{"formula": "CuPt6Ti5", "sg": "Immm", "xc": "DFT-r2SCAN", "total magnetic moment per atom [μB/atom]": 0.00}